compound	case	functional	average AIM (Bader) charge of Er [e]	average AIM (Bader) charge of Zr [e]	average AIM (Bader) charge of O [e]
Er:ZrO₂ in the antipolar Pbca phase, 6.25 cation% Er, with compensating V_O on 1.56% of O sites	Zr₃₀Er₂O₆₃ SQS supercell, one configuration, matched to the polar phase's (111) plane at +2% biaxial strain, own lowest-energy orientation	r2SCAN+rVV10	2.21	2.69	-1.35